{"compound": "clean a-InGaZnO4 slab", "system": "F atom (bonded to Zn and Ga of the surface) of reacted CF2 (split into CF (on Ga and O) and F (on Ga and Zn)), at a coverage of 0.86/nm²", "method": "r2SCAN+rVV10", "remark": "one small patch, and a learned potential made the glass; other products may be lower", "adsorbate–surface F–Zn bond length [Å]": 1.98, "adsorbate–surface F–Ga bond length [Å]": 2.07, "vertical offset Δz from the highest non-H atom of the pre-adsorption surface [Å]": -0.5}